Within r2SCAN+rVV10, As2S3 in R-3m is found to have an average Bader charge of As of 0.89 e and an average Bader charge of S of -0.59 e. Within DFT-r2SCAN, La2Bi2Ti3O12 in I4/mmm is found to have an average Bader charge of La of 2.17 e, an average Bader charge of Bi of 1.99 e, an average Bader charge of Ti of 2.32 e and an average Bader charge of O of -1.27 e. Within r2SCAN+rVV10, Bi2SbTe3 in P-3m1 is found to have an average Bader charge of Bi of 0.40 e, an average Bader charge of Sb of 0.60 e and an average Bader charge of Te of -0.47 e. Within DFT-r2SCAN, Ti2CoCu in P4/mmm is found to have an average Bader charge of Ti of 1.29 e, an average Bader charge of Co of -1.34 e and an average Bader charge of Cu of -1.23 e.